First-principles data

Calculations on solution-phase (water) cleavage of Si-H in cluster Si(GeH$_{3}$)$_{3}$-H representing SiGe, by H2O aided by NH$_{3}$ (1 M etchant, 3 more waters treated explicitly, associative channel) with ωB97M-V/SMD//B3LYP-D4 (remark: this method missed its lab check) yield a gas-phase electronic term ΔE‡_gas of the Gibbs energy of activation at 25 °C of 35.6 kJ mol⁻¹, a continuum solvation contribution to the Gibbs energy of activation at 25 °C of 21.3 kJ mol⁻¹, a contribution of the zero-point energy change to the free energy of activation at 25 °C of -6.1 kJ mol⁻¹, a thermal enthalpy contribution to ΔG‡ at 25 °C of -0.2 kJ mol⁻¹ and a ΔG‡ − ΔH‡ at 25 °C (entropic term, −TΔS‡) of 57.7 kJ mol⁻¹. With PBEsol, we obtain for a Fe adatom on Cu(110) (remark: the same calculation in r2SCAN+rVV10 missed its lab check on metal adatoms; the adatom is metastable, as it's lower once it enters or rearranges the surface) an adatom adsorption energy E$_{ads}$ (gas-phase atom as zero, negative if bound) of -4.042 eV. Calculations on an isolated Al adatom on fully H-terminated diamond(111), one H per top C atom with PBEsol (remark: the same calculation in r2SCAN+rVV10 missed its lab check on barriers; a lower point lies beside this saddle) yield a ΔE$_{hop}$, easy direction of 0.013 eV. Calculations on a complex of lanthanum at the hafnium position and tungsten at the hafnium position (LaHf–WHf) in ordered Hf$_{0.5}$Zr$_{0.5}$O$_{2}$ [Pc] (polar orthorhombic structure, Hf and Zr in alternate (001) atomic planes, charge -1, spin quantum number 1, close to C1 point symmetry) with r²SCAN on HSE06 geometries yield a total net spin on hafnium atoms of 0.02 electrons, a total net spin on lanthanum atoms of 0.01 electrons, a total net spin on oxygen atoms of 0.43 electrons, a total net spin on tungsten atoms of 1.47 electrons and a total net spin on zirconium atoms of 0.08 electrons.